We ran r2SCAN shifted to the HSE06 gap on BaLa₄Ti₄O₁₅ (barium lanthanum titanium oxide) (P3̄c1) and found that its long-wavelength index of refraction is 2.25, its high-frequency dielectric constant ε∞ is 5.07, its real part of the complex refractive index at 589 nm is 2.32, its static electronic birefringence is 0.087, its Δn at 589 nm is 0.093 and its Abbe's number is 25.

When Sr₃La₃Si₄ (strontium lanthanum silicide) (Amm2) is calculated with r²SCAN, the formation energy from the elements is -0.6 eV per atom.

We ran r²SCAN on Tm2Ni2Al (Immm) and found that its real part of the relative permittivity at 633 nm is -2.8 and its imaginary permittivity ε″ at 633 nm is 18.

When Ce2Rh3Be (R-3m) is calculated with r²SCAN, the atomic volume is 17 Å^3/atom.

When the Fe-Pd-Au compound Fe₂Pd₆Au (C2/m) is calculated with r²SCAN, the fractional change in magnetic moment per fractional change in volume is 0.11 and the bulk modulus of elasticity is 178 GPa.

When BaMn(BO₃)₂ (R3̄) is calculated with r2SCAN+U, the rigidity modulus is 49.0 GPa, the Young modulus is 129 GPa, the Poisson ratio (ν) is 0.31, the volumetric mass density is 4.37 g/cc, the bulk modulus of elasticity is 106 GPa and the A^U is 3.2.

When Hf₃C₂N (P3̄m1) is calculated with r²SCAN, the B0 is 256 GPa.

When Mg2Zn (I4/mcm) is calculated with r²SCAN, the Zn–Zn nearest-neighbor distance is 2.60 angstrom and the NN Mg–Zn separation is 2.83 angstrom.

When CaMn₂PN (Cmcm) is calculated with r²SCAN, the hole mass parallel to the c-axis is 0.31 m_e, the m*h,a is 1.3 m_e and the mh* along b is 16 m_e.

We ran r²SCAN on the Ba-Ag-In-Sn compound BaAgIn₂Sn (Imm2) and found that its Drude plasma frequency is 3.77 eV, its rms electron group velocity at EF is 7.52 ×10⁵ m/s, its λ × ρ0 is 27.2 ×10⁻¹⁶ Ω m², its min. plasma freq. is 2.89 eV, its Drude plasma energy (maximum over directions) is 4.40 eV and its ρλ along the most favorable axis is 20.4 ×10⁻¹⁶ Ω m².

When Li(H2Se)(SeH) (C2/m) is calculated with r2SCAN+rVV10, the Bader partial charge averaged over Li sites is 0.88 e, the Bader partial charge averaged over H sites is 0.00 e and the Bader partial charge averaged over Se sites is -0.44 e.

When the Hf-Pd-In compound HfPd₉In₂ (P4/mmm) is calculated with r²SCAN, the density of states at the Fermi level is 0.45 per eV per atom.

When CsEuAsS3 (P21/c) is calculated with r2SCAN+rVV10, the elastic constant C46 is 0.5 GPa.

When the Hf-Zr-Pd compound HfZrPd (P4/nmm) is calculated with r²SCAN, the 5d orbital population per Hf atom (occupied states) is 3.0, the occupied Hf 5d band center relative to the Fermi level is -1.88 eV, the 4d orbital population per Zr atom (occupied states) is 3.0, the occupied Zr 4d band center relative to the Fermi level is -1.70 eV, the 4d orbital population per Pd atom (occupied states) is 9.2 and the occupied Pd 4d band center relative to the Fermi level is -3.87 eV.

When the Y-Ir-Sn compound Y₂Ir₂Sn (Immm) is calculated with r²SCAN, the rigidity modulus is 44.5 GPa, the Young modulus is 120 GPa, the Poisson ratio (ν) is 0.34, the volumetric mass density is 10.5 g/cc, the bulk modulus of elasticity is 126 GPa and the A^U is 0.88.

When BaPtSn₂Si (barium platinum tin silicide) (I4mm) is calculated with r²SCAN, the DOS at EF with SOC is 0.29 per eV per atom.

We ran r²SCAN on the Cr-Ir compound CrIr₃ (Pm3̄m) and found that its R(450 nm) is 68 %, its R(550 nm) is 67 %, its R(633 nm) is 59 % and its R(650 nm) is 58 %.

We ran r2SCAN+rVV10 on Rb2NbCl5F (I4mm) and found that its ⟨μ_spin(Nb)⟩ including induced moments is 1 μ_B.

We ran r²SCAN on Sr2Ac3PaN6 (C2/m) and found that its main component Vzz of the EFG tensor at Sr is 3.92 ×10²¹ V/m², its asymmetry parameter of the electric field gradient at Sr is 0.02, its absolute value of eQV_zz/h at the strontium nucleus is 28.9 MHz, its maximum strontium nuclear quadrupole resonance (NQR) frequency is 4.82 MHz, its main component Vzz of the EFG tensor at Pa is -21.4 ×10²¹ V/m² and its asymmetry parameter of the electric field gradient at Pa is 0.94.

We ran r²SCAN on the La-Cu-Au-Ga compound La₂CuAu₃Ga₄ (P4̄m2) and found that its atomic volume is 20 Å^3/atom.

When the Eu-Ir-In compound EuIrIn₄ (Cmcm) is calculated with r²SCAN, the energy width ΔE of the hyperbolic window is 0.00 eV and the mean ε2 over 800–2500 nm (interband only, no Drude term) is 48.

When Pb₂V₂O₅(SeO₃)₂ (P1̄) is calculated with HSE, the theoretical Eg is 3.7 eV. In the lab, Pb2V2O5(SeO3)2 (triclinic) shows a band gap of 2.39 eV.

When K₂InCl₄F (P4/mmm) is calculated with r2SCAN+rVV10 shifted to the HSE06 gap, the direct-transition absorption onset at α = 1 × 10⁴ cm⁻¹ is 5.33 eV, the theoretical absorption onset relative to the band gap is 0.47 eV, the direct-transition absorption onset at α = 10 × 10⁴ cm⁻¹ is 6.84 eV, the α_dir(589 nm) is 0.00 per μm and the ideal solar cell efficiency for a 0.5 μm thick absorber with direct absorption only is 0.0 %.

We ran r²SCAN on the Zr-Pt-Zn compound Zr₂Pt₃Zn (P4mm) and found that its DOS at EF with SOC is 0.36 per eV per atom and its cohesive energy including spin-orbit coupling is 5.67 eV per atom.